Crystal	System	Functional	Remark	Mean ICOHP of the intact back bonds to Ir before the modification (surface Ir bonded to 1 H of the added atoms) [eV]	Mean ICOHP of the intact back bonds to Ir after the modification (surface Ir bonded to 1 H of the added atoms) [eV]
H/Ir(100) with 6.8 H atoms nm⁻² adsorbed on the originally clean surface	1.18 nm² cell	r²SCAN+rVV10	from a provisional projection	-1.62	-1.53